First-principles data

formula, symmetry, case, functional, remark, result
monoclinic zirconium dioxide, P2₁/c, "oxygen-site chlorine, charge 0, spin 1/2, on the O site with 3 Zr at a mean 2.09 Å, about C1 symmetry, nucleus: Zr with 7 O at 2.06 to 2.28 Å, 3.12 Å from the atom with the most spin", DD-PBE0 on HSE06 geometries, -, ∫(ρ↑ − ρ↓) dV over the atom's Voronoi cell 0.170 electrons
CHCHCHCHCCH adsorbed on Al-terminated θ-CuAl2(001), -, -, rev-vdW-DF2, this method missed its lab check, ΔE_f [CH₄(g)/H₂(g) reference] 6.14 eV
cubic rhodium metal, Fm3̄m, "step along [011] on the (100) surface, unreconstructed, one layer high, from the vicinal (7 -1 1) surface with terraces 9.3 Å wide", PBEsol, -, "relaxation-induced lowering of the step energy E_step per repeat unit along the edge 55 meV; number of missing neighbors within 3.20 Å per step period, in excess of those of the terraces 1; period along the step edge 2.67 Å; ledge height 1.89 Å"
O vacancy with added H near the interface of Al2O3 on GaN(0001), -, "0.8 Å into the amorphous Al2O3 from interface 1, the Ga face, (0001), of GaN against Al2O3", r2SCAN, one site in one model; this method missed its lab check, "relaxed Ga-H bond length, charge +1 1.643 Å; harmonic Ga-H stretch wavenumber, charge state +1 1606 cm-1; anharmonic Ga-H stretch wavenumber, charge state +1 1569 cm-1; harmonic ω(Ga-D) at charge state +1 1144 cm-1; anharmonic Ga-D LVM wavenumber, q = +1 1125 cm-1"
amorphous In2O3, -, "O atom (bonded to 3 In; 3.05 Å from the defect) at an O vacancy holding one H (charge +1; as H on metal; the missing O was bonded to 3 In; nearest metals In at 2.0 Å, In at 2.2 Å, In at 2.5 Å, In at 3.2 Å and In at 3.7 Å)", r2SCAN, such values missed their lab check; a learned potential made the glass, ¹⁷O quadrupolar coupling constant C_Q 6.07 MHz; electric-field-gradient (EFG) asymmetry η 0.43
F on O's site in amorphous InGaZnO4 of low density (5.24 g/cm³), -, "at an O site originally bonded to Ga at 1.80 Å, Ga at 1.87 Å, Zn at 1.95 Å, Fermi level at the conduction band minimum, against ½F2 and ½O2", HISS, "a learned potential made the glass; not checked against measurements; one site in one model; the ion has left its site, so it's more like an interstitial near a neutral vacancy", energy of formation for charge state -1 0.32 eV
CuP2, P21/c, -, rev-vdW-DF2, not checked against measurements, harmonic formation enthalpy at 298 K relative to solid Cu and black P -0.128 eV/atom
wurtzite zinc oxide, -, "pair made of a missing zinc atom and a missing oxygen atom, charge +1, spin 1/2, about C1 symmetry, nucleus: O with 4 Zn at 1.96 to 1.98 Å, 3.02 Å from the atom with the most spin", HSE06, -, local p-channel spin population (PAW-sphere projection) 0.026 electrons
α-cristobalite SiO₂(101) surface with a single-silanol density of 4.9 nm⁻², -, "reaction O-SiMe3* + AlCl3 → O-AlCl2* + SiMe3Cl (inhibitor's displacement; following O-H* + SiMe3(NMe2) → O-SiMe3* + HNMe2; the grafted Si is bonded to one O of the surface), 1.63 nm² cell", ωB97M-V//r2SCAN+rVV10 with a CCSD(T) cluster correction, not checked against measurements; a higher saddle may lie on the way; other bonds change too, barrier height referenced to the adsorbed state 1.41 eV; transition state energy with respect to the isolated reactants -0.22 eV; backward barrier from the adsorbed products 1.18 eV; overall energy barrier including desorption (largest rise from any state to a later one) 1.43 eV
m-hafnia, -, "oxygen-site tellurium, on the O site with 3 Hf neighbours at a mean 2.08 Å, net spin 0 μB at charge +2 and 1 μB at charge +1", DD-r2SCAN + one-dimensional multiphonon theory with HSE06 coupling, "it has rearranged away from the named sites; a lower electronic state was found; one charge is never the lowest (negative U); from an extrapolated curve; other routes probably dominate; depends on where the coupling is taken; such values missed their lab check badly, and real capture can be far faster", "electron capture cross-section σ_n at room temperature via direct multiphonon emission, defect charge q = +2 before capture 4.3e-21 cm²"
zinc blende boron nitride, -, "interstitial silicon atom, with the pure elements as reservoirs", rev-vdW-DF2 with HSE06 band edges, a lower state may be missing; the guest may have taken a host atom's site; not checked against measurements, formation energy for E_F in the middle of the band gap 13.29 eV; favoured charge state with the Fermi energy at the middle of the band gap 0.00 e
Co(tmeda) adsorbed on Si-terminated CoSi2(111) precovered with 16.1 Si per nm², -, "1.12 nm² cell, tmeda: tetramethylethylenediamine", rev-vdW-DF2, this method missed its lab check on clean surfaces, "formation energy ΔE_f with respect to solid cobalt and gaseous CH₄, NH₃ and H₂ 4.40 eV; change in adsorbate binding energy from the clean surface (positive = weakened, negative = strengthened) 0.66 eV"